Relaxed structures from a DFT study of S on O's site in ZnO (P63mc)

They can include metastable forms and reference structures, such as a clean host or a free molecule. Learned potentials proposed many of the starting structures, and made any amorphous part.

A periodic cell (O69SZn70), relaxed in HSE06:
140
Lattice="0 11.2078 -5.2115 8.0885 -8.4059 -5.2115 -8.0885 -8.4059 -5.2115" pbc="T T T"
O 0 -9.337 -13.659
S -0.001 -3.731 -13.675
Zn 0 -7.461 -13.034
Zn -3.222 -1.873 -13.035
Zn 3.223 -1.873 -13.035
Zn -1.829 -4.797 -12.936
Zn 1.828 -4.797 -12.937
Zn 0 -1.615 -12.934
O 0 -13.026 -11.139
O -1.619 -10.266 -11.053
O 1.619 -10.266 -11.053
O -3.24 -7.483 -11.053
O 0 -7.47 -11.052
O 3.24 -7.483 -11.053
O -3.233 -1.871 -11.053
O 3.232 -1.871 -11.053
O -4.849 0.932 -11.056
O 4.849 0.932 -11.056
O -1.66 -4.698 -10.982
O 1.66 -4.698 -10.983
O 0 -1.819 -10.979
O -1.621 0.948 -11.04
O 1.621 0.947 -11.04
Zn 0 -14.943 -10.72
Zn 0 -3.739 -10.479
Zn -1.603 -12.137 -10.42
Zn 1.603 -12.137 -10.42
Zn 0 -9.34 -10.426
Zn -1.622 -6.572 -10.392
Zn 1.622 -6.571 -10.393
Zn -3.263 -3.726 -10.394
Zn 3.263 -3.726 -10.395
Zn -4.855 -0.935 -10.437
Zn -1.645 -0.915 -10.395
Zn 1.644 -0.915 -10.395
Zn 4.854 -0.935 -10.436
Zn -6.467 1.877 -10.429
Zn -3.244 1.876 -10.419
Zn 0 1.87 -10.411
Zn 3.244 1.876 -10.419
Zn 6.466 1.878 -10.428
O -4.845 -6.518 -8.468
O 4.845 -6.518 -8.468
O -6.459 -3.72 -8.47
O 0 -3.744 -8.478
O 6.458 -3.721 -8.47
O -4.842 -0.967 -8.459
O 4.841 -0.966 -8.459
O -1.593 4.682 -8.454
O 1.593 4.682 -8.454
O -1.652 -12.058 -8.442
O 1.652 -12.058 -8.442
O -3.261 -9.31 -8.443
O 0 -9.324 -8.444
O 3.261 -9.31 -8.443
O -1.619 -6.546 -8.422
O 1.618 -6.546 -8.423
O -3.243 -3.745 -8.425
O 3.243 -3.745 -8.425
O -1.626 -0.936 -8.424
O 1.626 -0.936 -8.424
O -6.424 1.798 -8.45
O 6.424 1.798 -8.45
O -3.223 1.86 -8.44
O 0 1.866 -8.433
O 3.223 1.86 -8.44
O -4.779 4.663 -8.446
O 4.777 4.664 -8.446
Zn -4.857 -10.281 -7.822
Zn 4.857 -10.281 -7.822
Zn -1.642 -10.204 -7.806
Zn 1.642 -10.205 -7.806
Zn -3.25 -7.452 -7.804
Zn 0 -7.465 -7.8
Zn 3.25 -7.452 -7.804
Zn -4.867 -4.667 -7.807
Zn -1.611 -4.668 -7.831
Zn 1.61 -4.668 -7.831
Zn 4.867 -4.667 -7.807
Zn -6.474 -1.862 -7.819
Zn -3.235 -1.885 -7.806
Zn 0 -1.885 -7.845
Zn 3.235 -1.885 -7.806
Zn 6.473 -1.862 -7.819
Zn -4.814 0.879 -7.817
Zn -1.61 0.928 -7.808
Zn 1.61 0.928 -7.808
Zn 4.814 0.879 -7.817
Zn -3.177 3.729 -7.822
Zn 0 3.736 -7.819
Zn 3.176 3.729 -7.822
Zn -1.616 6.548 -7.829
Zn 1.616 6.548 -7.829
O -6.432 -7.498 -5.933
O 6.431 -7.498 -5.933
O 0 -1.878 -5.865
O -1.613 6.549 -5.851
O 1.612 6.549 -5.851
O -3.237 -7.467 -5.831
O 0 -7.474 -5.827
O 3.237 -7.467 -5.831
O -4.87 -4.675 -5.829
O -1.619 -4.667 -5.848
O 1.619 -4.667 -5.847
O 4.87 -4.675 -5.829
O -3.242 -1.88 -5.834
O 3.242 -1.88 -5.834
O -1.618 0.929 -5.831
O 1.618 0.929 -5.831
O -3.226 3.739 -5.848
O 0 3.737 -5.839
O 3.226 3.739 -5.848
O 0 9.353 -5.84
Zn -4.87 -6.545 -5.211
Zn -1.618 -6.531 -5.22
Zn 1.618 -6.531 -5.22
Zn 4.869 -6.545 -5.21
Zn -3.243 -3.749 -5.212
Zn 0 -3.738 -5.22
Zn 3.242 -3.75 -5.212
Zn -1.615 -0.952 -5.237
Zn 1.615 -0.953 -5.237
Zn -4.85 -0.941 -5.206
Zn 4.85 -0.941 -5.206
Zn -3.242 1.874 -5.229
Zn 0 1.869 -5.223
Zn 3.241 1.873 -5.229
Zn -1.618 4.684 -5.23
Zn 1.617 4.684 -5.23
Zn 0 7.484 -5.214
O -1.616 -0.957 -3.263
O 1.616 -0.957 -3.263
O -3.241 -3.74 -3.234
O 0 -3.729 -3.243
O 3.241 -3.74 -3.235
O 0 1.87 -3.239
Zn -1.643 0.914 -2.69
Zn 1.642 0.914 -2.689
Zn 0 3.767 -2.683
Zn 0 -1.866 -2.608

A periodic cell (O69SZn70, charge +1, net moment 1 μB), relaxed in HSE06:
140
Lattice="0 11.2078 -5.2115 8.0885 -8.4059 -5.2115 -8.0885 -8.4059 -5.2115" pbc="T T T"
O 0.002 -9.343 -13.665
S -0.012 -3.739 -13.685
Zn 0.009 -7.479 -13.038
Zn -1.903 -4.843 -12.963
Zn -3.231 -1.857 -13.036
Zn 3.23 -1.869 -13.025
Zn 1.848 -4.817 -12.928
Zn -0.005 -1.588 -12.926
O -0.002 -13.05 -11.097
O -1.616 -10.262 -11.057
O 1.617 -10.269 -11.058
O -3.228 -7.463 -11.06
O 0.004 -7.467 -11.061
O 3.239 -7.483 -11.058
O -1.621 -4.675 -11.055
O -3.223 -1.867 -11.059
O 3.227 -1.874 -11.051
O -4.845 0.936 -11.057
O 4.838 0.924 -11.058
O 1.657 -4.696 -10.993
O 0.001 -1.822 -10.99
O -1.619 0.948 -11.043
O 1.615 0.944 -11.045
Zn -0.039 -14.961 -10.801
Zn 6.458 1.853 -10.453
Zn -1.619 -12.123 -10.421
Zn 1.619 -12.128 -10.426
Zn 0.002 -9.338 -10.428
Zn -1.606 -6.565 -10.404
Zn 1.627 -6.574 -10.392
Zn -3.249 -3.713 -10.407
Zn 0.027 -3.722 -10.447
Zn 3.267 -3.725 -10.39
Zn -4.85 -0.933 -10.44
Zn -1.641 -0.906 -10.389
Zn 1.647 -0.91 -10.388
Zn 4.853 -0.943 -10.438
Zn -6.463 1.858 -10.428
Zn -3.237 1.877 -10.417
Zn 0 1.874 -10.408
Zn 3.235 1.872 -10.422
O -4.847 -6.52 -8.456
O 4.834 -6.519 -8.467
O -6.457 -3.729 -8.459
O 0.003 -3.737 -8.472
O 6.464 -3.728 -8.458
O -4.837 -0.97 -8.464
O 4.844 -0.967 -8.459
O -6.426 1.799 -8.451
O 6.432 1.798 -8.463
O 1.591 4.683 -8.452
O 4.784 4.669 -8.456
O -1.65 -12.062 -8.443
O 1.644 -12.076 -8.446
O -3.256 -9.304 -8.449
O 0 -9.324 -8.449
O 3.254 -9.318 -8.45
O -1.615 -6.531 -8.444
O 1.613 -6.542 -8.428
O -3.227 -3.748 -8.447
O 3.239 -3.741 -8.424
O -1.621 -0.932 -8.422
O 1.627 -0.93 -8.421
O -3.223 1.863 -8.438
O 0.002 1.869 -8.431
O 3.228 1.865 -8.439
O -4.799 4.664 -8.448
O -1.598 4.68 -8.449
Zn -4.85 -10.276 -7.825
Zn 4.849 -10.286 -7.826
Zn -1.642 -10.199 -7.806
Zn 1.638 -10.208 -7.808
Zn -0.002 -7.464 -7.803
Zn 3.238 -7.459 -7.81
Zn -3.238 -7.449 -7.81
Zn -4.852 -4.662 -7.812
Zn -1.603 -4.665 -7.815
Zn 1.614 -4.67 -7.822
Zn 4.861 -4.667 -7.811
Zn -6.468 -1.862 -7.825
Zn -3.227 -1.886 -7.811
Zn 0.004 -1.875 -7.83
Zn 3.232 -1.883 -7.803
Zn 6.475 -1.864 -7.823
Zn -4.808 0.873 -7.82
Zn -1.607 0.933 -7.8
Zn 1.609 0.933 -7.799
Zn 4.806 0.868 -7.821
Zn -3.18 3.73 -7.819
Zn -0.004 3.736 -7.809
Zn 3.162 3.73 -7.822
Zn -1.615 6.546 -7.825
Zn 1.615 6.55 -7.828
O -6.456 -7.483 -5.886
O 6.411 -7.508 -5.933
O 0.005 -1.875 -5.854
O -3.238 -7.465 -5.836
O -0.007 -7.473 -5.834
O 3.224 -7.472 -5.835
O -4.865 -4.673 -5.835
O -1.617 -4.668 -5.843
O 1.619 -4.666 -5.844
O 4.868 -4.671 -5.83
O -3.241 -1.883 -5.841
O 3.245 -1.869 -5.831
O -1.614 0.932 -5.82
O 1.622 0.937 -5.82
O -3.228 3.741 -5.846
O 0.008 3.734 -5.827
O 3.247 3.743 -5.848
O -1.613 6.543 -5.847
O 1.62 6.544 -5.849
O 0.002 9.349 -5.841
Zn -4.852 -6.537 -5.214
Zn -1.616 -6.532 -5.213
Zn 1.607 -6.531 -5.22
Zn 4.841 -6.539 -5.233
Zn -3.237 -3.746 -5.209
Zn 0.002 -3.736 -5.214
Zn 3.238 -3.74 -5.215
Zn -1.616 -0.954 -5.238
Zn -4.848 -0.942 -5.213
Zn 1.617 -0.946 -5.228
Zn 4.854 -0.93 -5.211
Zn -3.244 1.874 -5.231
Zn 0.002 1.868 -5.206
Zn 3.245 1.876 -5.222
Zn -1.614 4.68 -5.225
Zn 1.625 4.682 -5.225
Zn 0.003 7.475 -5.22
O -1.621 -0.964 -3.261
O -3.243 -3.746 -3.234
O -0.001 -3.731 -3.239
O 3.239 -3.736 -3.236
O 1.617 -0.947 -3.247
O -0.003 1.867 -3.204
Zn -1.663 0.903 -2.708
Zn 1.647 0.914 -2.677
Zn 0.002 3.772 -2.675
Zn 0 -1.87 -2.612

A periodic cell (O69SZn70, charge +2), relaxed in HSE06:
140
Lattice="0 11.2078 -5.2115 8.0885 -8.4059 -5.2115 -8.0885 -8.4059 -5.2115" pbc="T T T"
O -0.028 -3.718 -13.656
O 0.014 -9.349 -13.619
Zn 0.003 -7.46 -13.068
Zn -1.644 -4.669 -13.053
Zn 1.603 -4.647 -13.058
Zn 0 -1.862 -13.015
Zn 3.243 -1.88 -13.03
Zn -3.223 -1.837 -13.013
O 4.996 0.874 -11.199
O -1.631 -10.26 -11.055
O -0.034 -7.438 -11.09
O -1.633 -4.649 -11.079
O 1.609 -4.618 -11.08
O 3.226 -1.818 -11.053
O -0.015 -13.072 -11.036
O 3.219 -7.441 -11.017
O -3.221 -1.858 -11.034
O 0.053 -1.787 -11.031
O -4.809 0.917 -11.024
O -1.518 0.95 -11.016
O 1.637 -10.258 -10.908
Zn 1.63 -12.218 -10.477
Zn -0.06 -9.281 -10.483
Zn -1.66 -6.517 -10.459
Zn 1.566 -6.482 -10.485
Zn -0.019 -3.708 -10.461
Zn 4.882 -0.947 -10.453
Zn 0 -14.949 -10.428
Zn -1.614 -12.118 -10.399
Zn -3.254 -3.737 -10.443
Zn 3.233 -3.718 -10.435
Zn -4.844 -0.941 -10.38
Zn -1.61 -0.928 -10.397
Zn -6.428 1.869 -10.429
Zn -3.202 1.861 -10.421
Zn 6.526 1.87 -10.444
Zn 1.662 -1.011 -10.268
Zn -0.032 1.953 -10.265
O 2.076 1.205 -10.189
S 2.916 1.7 -8.78
O 1.63 -12.155 -8.458
O -0.004 -9.315 -8.465
O -4.849 -6.551 -8.471
O -1.642 -6.563 -8.485
O 1.55 -6.493 -8.509
O 4.898 -6.485 -8.488
O -0.043 -3.767 -8.49
O 6.488 -3.75 -8.451
O -3.253 -3.746 -8.464
O 3.226 -3.74 -8.461
O 4.863 -1.034 -8.481
O 6.451 1.862 -8.471
O -1.616 4.65 -8.463
O -4.864 4.68 -8.457
O 1.53 4.744 -8.476
O 4.829 4.695 -8.459
O -1.602 -12.121 -8.42
Zn 1.621 -10.269 -8.378
O -3.212 -9.349 -8.435
O -6.467 -3.721 -8.41
O -4.869 -0.935 -8.386
O -1.652 -0.949 -8.42
O -6.481 1.886 -8.445
O -3.288 1.878 -8.446
O 3.284 -9.308 -8.279
O 1.543 -1.038 -8.341
O -0.121 1.854 -8.338
Zn 3.22 -7.265 -7.987
Zn -1.643 -4.706 -7.856
Zn 4.962 0.786 -7.863
Zn -4.818 -10.29 -7.788
Zn -1.601 -10.263 -7.787
Zn -3.247 -7.482 -7.818
Zn -0.021 -7.45 -7.83
Zn -4.855 -4.697 -7.842
Zn 1.59 -4.632 -7.835
Zn 4.86 -4.629 -7.813
Zn -0.094 -1.963 -7.779
Zn -6.471 -1.871 -7.753
Zn -3.258 -1.9 -7.806
Zn 3.234 -1.897 -7.772
Zn 6.494 -1.91 -7.819
Zn -4.888 0.947 -7.811
Zn -1.744 0.906 -7.783
Zn -0.018 3.745 -7.766
Zn -3.247 3.75 -7.841
Zn 3.159 3.936 -7.847
Zn -1.595 6.501 -7.819
Zn 1.596 6.596 -7.794
Zn 1.263 0.723 -7.549
Zn 3.507 -9.177 -6.097
O 3.252 -7.309 -5.988
O 0.033 -7.5 -5.851
O -4.842 -4.698 -5.867
O -1.599 -4.698 -5.878
O 1.613 -4.644 -5.862
O 4.817 0.934 -5.919
O 3.216 3.719 -5.903
O -3.24 3.779 -5.865
O -6.468 -7.472 -5.832
O -3.215 -7.487 -5.844
O 6.455 -7.472 -5.831
O 4.866 -4.625 -5.841
O -3.224 -1.88 -5.801
O -0.003 -1.888 -5.819
O 3.237 -1.865 -5.811
O -1.638 0.942 -5.82
O 0.009 3.736 -5.804
O -1.588 6.533 -5.847
O 1.64 6.531 -5.819
O 0.044 9.324 -5.81
O 1.552 0.891 -5.675
Zn -3.219 -3.788 -5.265
Zn -4.788 -0.885 -5.255
Zn -4.839 -6.563 -5.22
Zn -1.605 -6.547 -5.222
Zn 1.615 -6.502 -5.238
Zn 4.875 -6.48 -5.223
Zn -0.009 -3.755 -5.199
Zn 3.232 -3.739 -5.2
Zn -1.587 -0.919 -5.225
Zn 4.843 -0.926 -5.195
Zn -3.23 1.926 -5.247
Zn 3.21 1.856 -5.231
Zn -1.616 4.678 -5.209
Zn 1.618 4.674 -5.179
Zn 0.021 7.458 -5.186
Zn 1.614 -1.006 -5.126
Zn -0.056 1.896 -5.131
O -3.225 -3.809 -3.289
O -1.552 -0.9 -3.256
O -0.021 -3.716 -3.229
O 3.237 -3.743 -3.224
O 1.65 -0.955 -3.17
O 0.004 1.874 -3.176
Zn -3.065 -1.974 -2.774
Zn 0.027 -1.867 -2.57
Zn 1.627 0.927 -2.603
Zn -1.622 0.95 -2.595
Zn 0.001 3.737 -2.59

A periodic cell (O69SZn70, charge +1, net moment 1 μB), relaxed in HSE06:
140
Lattice="0 11.2078 -5.2115 8.0885 -8.4059 -5.2115 -8.0885 -8.4059 -5.2115" pbc="T T T"
O 0.012 -9.343 -13.65
O -0.008 -3.744 -13.658
Zn 0.055 -7.476 -13.031
Zn -1.624 -4.669 -13.026
Zn 1.62 -4.66 -13.037
Zn -0.004 -1.878 -13.038
Zn 3.235 -1.868 -13.036
Zn -3.215 -1.798 -13.021
O -0.005 -13.089 -11.054
O -1.615 -10.283 -11.059
O 0.008 -7.465 -11.058
O -1.627 -4.674 -11.051
O 1.622 -4.662 -11.06
O -0.015 -1.876 -11.059
O 3.237 -1.856 -11.053
O 1.557 0.9 -11.145
O 4.865 0.926 -11.095
O 1.621 -10.274 -11.032
O -3.196 -7.496 -10.993
O 3.243 -7.472 -11.039
O -3.239 -1.856 -11.046
O -4.86 0.935 -11.046
O -1.63 0.936 -11.047
Zn 3.194 1.856 -10.803
Zn 1.619 -12.16 -10.45
Zn 1.605 -0.948 -10.453
Zn -0.001 -14.952 -10.422
Zn -1.612 -12.148 -10.425
Zn -0.009 -9.332 -10.443
Zn -1.586 -6.525 -10.39
Zn 1.621 -6.526 -10.438
Zn -3.207 -3.71 -10.39
Zn -0.001 -3.743 -10.438
Zn 3.238 -3.731 -10.433
Zn -4.854 -0.926 -10.409
Zn -1.619 -0.929 -10.422
Zn 4.86 -0.943 -10.428
Zn -6.47 1.876 -10.425
Zn -3.247 1.877 -10.432
Zn -0.013 1.868 -10.445
Zn 6.472 1.872 -10.425
O 1.615 -12.17 -8.473
O -1.598 -12.117 -8.451
O -0.02 -9.318 -8.468
O -4.851 -6.538 -8.472
O 1.61 -6.527 -8.46
O 4.868 -6.529 -8.46
O -0.011 -3.768 -8.459
O 6.487 -3.77 -8.465
O 3.237 -3.737 -8.454
O 1.577 -1.006 -8.464
O 4.897 -1.002 -8.451
O -6.452 1.88 -8.45
O -3.262 1.883 -8.453
O -0.068 1.868 -8.456
S 3.225 1.866 -8.474
O -4.854 4.677 -8.451
O -3.24 -9.342 -8.428
O 3.232 -9.339 -8.415
O -1.614 -6.542 -8.424
O -6.474 -3.733 -8.424
O -3.227 -3.73 -8.422
O -4.852 -0.931 -8.431
O -1.626 -0.936 -8.439
O 6.524 1.864 -8.448
O -1.614 4.671 -8.448
O 4.882 4.74 -8.447
O 1.586 4.751 -8.444
Zn 1.571 -10.303 -7.92
Zn 4.881 -10.291 -7.888
Zn 3.237 -7.433 -7.888
Zn -4.856 -10.265 -7.804
Zn -1.615 -10.259 -7.811
Zn -3.24 -7.47 -7.822
Zn 0.008 -7.466 -7.811
Zn -4.85 -4.675 -7.831
Zn -1.622 -4.683 -7.803
Zn 1.621 -4.664 -7.824
Zn 4.856 -4.662 -7.826
Zn -6.461 -1.867 -7.801
Zn -3.245 -1.867 -7.8
Zn -0.049 -1.932 -7.821
Zn 3.243 -1.874 -7.827
Zn 6.516 -1.927 -7.821
Zn 1.335 0.761 -7.754
Zn -4.857 0.936 -7.81
Zn -1.69 0.93 -7.823
Zn -3.238 3.75 -7.829
Zn 0.005 3.748 -7.825
Zn -1.615 6.537 -7.826
Zn 1.593 6.614 -7.807
Zn 5.084 0.787 -7.715
Zn 3.233 4.018 -7.718
O 3.233 -7.441 -5.888
O -4.849 -4.676 -5.855
O -6.471 -7.468 -5.844
O -3.234 -7.466 -5.844
O 0.014 -7.471 -5.831
O 6.458 -7.473 -5.836
O -1.61 -4.669 -5.831
O 1.619 -4.656 -5.846
O 4.852 -4.662 -5.848
O -3.232 -1.863 -5.82
O 0.006 -1.858 -5.848
O 3.239 -1.861 -5.85
O -1.607 0.942 -5.849
O 1.614 0.93 -5.845
O -3.233 3.744 -5.85
O 0.012 3.738 -5.848
O 3.237 3.782 -5.782
O -1.61 6.542 -5.846
O 1.616 6.553 -5.833
O -0.003 9.348 -5.837
Zn -4.852 -6.537 -5.215
Zn -1.616 -6.54 -5.215
Zn 1.616 -6.516 -5.21
Zn 4.854 -6.521 -5.215
Zn -3.236 -3.746 -5.227
Zn 0.001 -3.73 -5.212
Zn 3.238 -3.732 -5.217
Zn 1.629 -0.959 -5.194
Zn 4.862 -0.969 -5.18
Zn -4.852 -0.932 -5.206
Zn -1.609 -0.924 -5.222
Zn -3.228 1.882 -5.227
Zn -0.013 1.892 -5.197
Zn 3.262 1.882 -5.236
Zn -1.615 4.673 -5.23
Zn 1.595 4.699 -5.179
Zn -0.002 7.482 -5.206
O -3.236 -3.747 -3.246
O -0.021 -3.699 -3.238
O 3.235 -3.718 -3.238
O -1.612 -0.915 -3.244
O 1.619 -0.926 -3.234
O 0.008 1.857 -3.237
Zn -0.003 -1.843 -2.599
Zn -1.617 0.944 -2.602
Zn 1.632 0.941 -2.605
Zn 0.008 3.72 -2.601
